Simulation summary

Calculations on U2Co3Al9 [Cmcm, orthorhombic] with r²SCAN yield a r.m.s. velocity on the Fermi surface of 1.33 10⁵ m/s, an a-axis plasma frequency of 0.56 eV, a b-axis plasma energy ħω_p of 1.12 eV and an intraband plasma frequency for c-axis polarisation of 0.99 eV. Calculations on TaRh [Pmma, orthorhombic] with r²SCAN yield a r.m.s. velocity on the Fermi surface of 4.62 10⁵ m/s, an a-axis plasma frequency of 3.99 eV, a b-axis plasma energy ħω_p of 6.03 eV and an intraband plasma frequency for c-axis polarisation of 5.32 eV. Calculations on ZrFeAl [Amm2, orthorhombic] with r²SCAN yield a r.m.s. velocity on the Fermi surface of 2.34 10⁵ m/s, an a-axis plasma frequency of 2.25 eV, a b-axis plasma energy ħω_p of 2.48 eV and an intraband plasma frequency for c-axis polarisation of 2.41 eV. Calculations on Mn4Al11 [P-1] with r²SCAN yield a r.m.s. velocity on the Fermi surface of 3.28 10⁵ m/s. Calculations on CrIr3 [Pm-3m, cubic] with r²SCAN yield a r.m.s. velocity on the Fermi surface of 6.55 10⁵ m/s, an a-axis plasma frequency of 7.48 eV, a b-axis plasma energy ħω_p of 7.48 eV and an intraband plasma frequency for c-axis polarisation of 7.48 eV. Calculations on Zr2CuAl5 [I4/mmm, tetragonal] with r²SCAN yield a r.m.s. velocity on the Fermi surface of 6.69 10⁵ m/s, an a-axis plasma frequency of 4.31 eV, a b-axis plasma energy ħω_p of 4.31 eV and an intraband plasma frequency for c-axis polarisation of 4.69 eV. Calculations on Sc3PtCu2 [P-3m1, trigonal] with r²SCAN yield a r.m.s. velocity on the Fermi surface of 4.32 10⁵ m/s, an a-axis plasma frequency of 4.17 eV, a b-axis plasma energy ħω_p of 4.17 eV and an intraband plasma frequency for c-axis polarisation of 4.25 eV. With r²SCAN, we obtain for CuSb [P6_3/mmc, hexagonal] a r.m.s. velocity on the Fermi surface of 9.90 10⁵ m/s, an a-axis plasma frequency of 7.51 eV, a b-axis plasma energy ħω_p of 7.51 eV and an intraband plasma frequency for c-axis polarisation of 7.94 eV. Calculations on ErNiAl [P-62m] with r²SCAN yield a r.m.s. velocity on the Fermi surface of 3.97 10⁵ m/s, an a-axis plasma frequency of 3.43 eV, a b-axis plasma energy ħω_p of 3.43 eV and an intraband plasma frequency for c-axis polarisation of 5.35 eV. With r²SCAN, we obtain for FeCo6Ga5 [Cmmm, orthorhombic] a r.m.s. velocity on the Fermi surface of 4.45 10⁵ m/s, an a-axis plasma frequency of 4.76 eV, a b-axis plasma energy ħω_p of 4.24 eV and an intraband plasma frequency for c-axis polarisation of 1.27 eV. With r²SCAN, we obtain for GdHfRh2 [Fm-3m, cubic] a r.m.s. velocity on the Fermi surface of 6.15 10⁵ m/s, an a-axis plasma frequency of 5.98 eV, a b-axis plasma energy ħω_p of 5.98 eV and an intraband plasma frequency for c-axis polarisation of 5.98 eV. With r²SCAN, we obtain for U2Al [C2/m] a r.m.s. velocity on the Fermi surface of 2.09 10⁵ m/s, an a-axis plasma frequency of 2.47 eV, a b-axis plasma energy ħω_p of 2.69 eV and an intraband plasma frequency for c-axis polarisation of 3.34 eV. Calculations on Ni5Al6 [P-3m1, trigonal] with r²SCAN yield a r.m.s. velocity on the Fermi surface of 5.68 10⁵ m/s, an a-axis plasma frequency of 5.64 eV, a b-axis plasma energy ħω_p of 5.64 eV and an intraband plasma frequency for c-axis polarisation of 4.36 eV. With r²SCAN, we obtain for ScAl3 [R-3m, rhombohedral] a r.m.s. velocity on the Fermi surface of 6.25 10⁵ m/s, an a-axis plasma frequency of 4.32 eV, a b-axis plasma energy ħω_p of 4.32 eV and an intraband plasma frequency for c-axis polarisation of 3.77 eV. Calculations on Y2Cu2Sn [P4/mbm, tetragonal] with r²SCAN yield a r.m.s. velocity on the Fermi surface of 4.84 10⁵ m/s, an a-axis plasma frequency of 2.80 eV, a b-axis plasma energy ħω_p of 2.80 eV and an intraband plasma frequency for c-axis polarisation of 5.53 eV. With r²SCAN, we obtain for Sc4FeAl3 [Im-3m] a r.m.s. velocity on the Fermi surface of 3.53 10⁵ m/s, an a-axis plasma frequency of 2.88 eV, a b-axis plasma energy ħω_p of 2.88 eV and an intraband plasma frequency for c-axis polarisation of 2.88 eV. With r²SCAN, we obtain for MnCo5Ga6 [Immm, orthorhombic] a r.m.s. velocity on the Fermi surface of 3.53 10⁵ m/s, an a-axis plasma frequency of 3.99 eV, a b-axis plasma energy ħω_p of 2.39 eV and an intraband plasma frequency for c-axis polarisation of 1.50 eV. With r²SCAN, we obtain for monoclinic Co4Al13 [C2/m] a r.m.s. velocity on the Fermi surface of 2.89 10⁵ m/s, an a-axis plasma frequency of 1.92 eV, a b-axis plasma energy ħω_p of 2.62 eV and an intraband plasma frequency for c-axis polarisation of 2.13 eV. With r²SCAN, we obtain for ReAl6 [Cmcm, orthorhombic] a r.m.s. velocity on the Fermi surface of 5.62 10⁵ m/s. With r²SCAN, we obtain for LuHfIr2 [P4/mmm, tetragonal] a r.m.s. velocity on the Fermi surface of 6.03 10⁵ m/s, an a-axis plasma frequency of 3.42 eV, a b-axis plasma energy ħω_p of 3.42 eV and an intraband plasma frequency for c-axis polarisation of 6.96 eV. With r²SCAN, we obtain for FeCo2 [I4/mmm] a r.m.s. velocity on the Fermi surface of 5.98 10⁵ m/s, an a-axis plasma frequency of 7.25 eV, a b-axis plasma energy ħω_p of 7.25 eV and an intraband plasma frequency for c-axis polarisation of 6.97 eV. Calculations on YCo2Si2 [I4/mmm] with r²SCAN yield a r.m.s. velocity on the Fermi surface of 4.68 10⁵ m/s, an a-axis plasma frequency of 3.47 eV, a b-axis plasma energy ħω_p of 3.47 eV and an intraband plasma frequency for c-axis polarisation of 5.08 eV. With r²SCAN, we obtain for SrCu2Zn3 [Cmcm, orthorhombic] a r.m.s. velocity on the Fermi surface of 6.03 10⁵ m/s, an a-axis plasma frequency of 4.20 eV, a b-axis plasma energy ħω_p of 4.93 eV and an intraband plasma frequency for c-axis polarisation of 4.41 eV. With r²SCAN, we obtain for Mn2Co3Al [Cmmm] a r.m.s. velocity on the Fermi surface of 3.67 10⁵ m/s, an a-axis plasma frequency of 3.80 eV, a b-axis plasma energy ħω_p of 2.37 eV and an intraband plasma frequency for c-axis polarisation of 3.62 eV. Calculations on La3Co2Al3 [Cmcm, orthorhombic] with r²SCAN yield a r.m.s. velocity on the Fermi surface of 2.59 10⁵ m/s, an a-axis plasma frequency of 2.07 eV, a b-axis plasma energy ħω_p of 1.83 eV and an intraband plasma frequency for c-axis polarisation of 2.39 eV. With r²SCAN, we obtain for Tb2Ni2In [Cmmm, orthorhombic] a r.m.s. velocity on the Fermi surface of 5.28 10⁵ m/s, an a-axis plasma frequency of 5.21 eV, a b-axis plasma energy ħω_p of 2.75 eV and an intraband plasma frequency for c-axis polarisation of 4.74 eV. Calculations on Cu8Sn [I4/mmm] with r²SCAN yield a r.m.s. velocity on the Fermi surface of 9.67 10⁵ m/s, an a-axis plasma frequency of 7.40 eV, a b-axis plasma energy ħω_p of 7.40 eV and an intraband plasma frequency for c-axis polarisation of 7.57 eV. Calculations on UIr2 [Fd-3m, cubic] with r²SCAN yield a r.m.s. velocity on the Fermi surface of 2.47 10⁵ m/s, an a-axis plasma frequency of 3.47 eV, a b-axis plasma energy ħω_p of 3.47 eV and an intraband plasma frequency for c-axis polarisation of 3.47 eV. Calculations on MgNi [Pm-3m] with r²SCAN yield a r.m.s. velocity on the Fermi surface of 8.30 10⁵ m/s, an a-axis plasma frequency of 6.26 eV, a b-axis plasma energy ħω_p of 6.26 eV and an intraband plasma frequency for c-axis polarisation of 6.26 eV. With r²SCAN, we obtain for Ti3Rh5 [Pbam, orthorhombic] a r.m.s. velocity on the Fermi surface of 3.19 10⁵ m/s, an a-axis plasma frequency of 2.91 eV, a b-axis plasma energy ħω_p of 3.26 eV and an intraband plasma frequency for c-axis polarisation of 2.99 eV. Calculations on FeGaAl [P4/nmm, tetragonal] with r²SCAN yield a r.m.s. velocity on the Fermi surface of 3.74 10⁵ m/s, an a-axis plasma frequency of 0.91 eV, a b-axis plasma energy ħω_p of 0.91 eV and an intraband plasma frequency for c-axis polarisation of 0.84 eV. Calculations on C15 CaIr2 with r²SCAN yield a r.m.s. velocity on the Fermi surface of 4.08 10⁵ m/s, an a-axis plasma frequency of 3.76 eV, a b-axis plasma energy ħω_p of 3.76 eV and an intraband plasma frequency for c-axis polarisation of 3.76 eV.